Calculated properties

HSE06 (partly with r2SCAN force constants) + T-matrix run on 3C-silicon carbide in F-43m, La dopant on a Si site (La_Si), in the q = -1 charge state (remark: not checked against measurements; the defect's scattering is probably a little low; a weak resonance can come from the cell's size; from a small supercell, whose images affect the defect strongly) finished: resonant phonon-scattering frequency = 3.2 THz
r2SCAN + T-matrix run on alpha-aluminium oxide in R-3c, Ge dopant on an Al site (Ge_Al), q = -3, with off-site relaxation of the germanium atom (remark: not checked against measurements; the defect's scattering is probably a little low; a weak resonance can come from the cell's size) finished: resonant phonon-scattering frequency = 3.0 THz
HSE06 (partly with r2SCAN force constants) + T-matrix run on diamond cubic silicon, Cr interstitial (Cr_i), q = +1, 5 unpaired spins (remark: not checked against measurements; leaves out scattering by the defect's spin or reorientation) finished: resonant phonon-scattering frequency = 3.2 THz
HSE06 (partly with r2SCAN force constants) + T-matrix run on diamond-cubic germanium, substitutional Hf impurity (Hf_Ge), neutral charge state, relaxed off-site Hf, interstitial-vacancy-like configuration (remark: not checked against measurements; rough, as its electronic state depends on the k-points) finished: resonant phonon-scattering frequency = 1.2 THz
PBEsol (partly with r2SCAN force constants) + T-matrix run on zinc-blende GeSi, Br dopant on a Ge site (Br_Ge), modeled as ordered, charge state q = +1 (remark: not checked against measurements; rough, as its electronic state depends on the k-points; the real, disordered material conducts heat much less well) finished: resonant phonon-scattering frequency = 1.7 THz
r2SCAN + T-matrix run on diamond (carbon), substitutional Ga impurity (Ga_C), in the q = -1 charge state (remark: not checked against measurements) finished: resonant phonon-scattering frequency = 8.4 THz
r2SCAN + T-matrix run on ZnInGaO4 (indium gallium zinc oxide) in R3m, Au dopant on a Ga site (Au_Ga), ordered host, defect in charge state 0 (remark: not checked against measurements; the real, disordered material conducts heat much less well) finished: resonant phonon-scattering frequency = 1.7 THz
HSE06 (partly with r2SCAN force constants) + T-matrix run on wurtzite aluminum nitride, O interstitial (O_i), +1 charge state with 1 unpaired e⁻ (remark: not checked against measurements; the defect's scattering is probably a little low; a weak resonance can come from the cell's size; leaves out scattering by the defect's spin or reorientation) finished: resonant phonon-scattering frequency = 5.7 THz
PBEsol (partly with r2SCAN force constants) + T-matrix run on rock-salt magnesia, Pt dopant on a Mg site (Pt_Mg), neutral defect with 2 unpaired electrons (remark: not checked against measurements; leaves out scattering by the defect's spin or reorientation) finished: resonant phonon-scattering frequency = 3.1 THz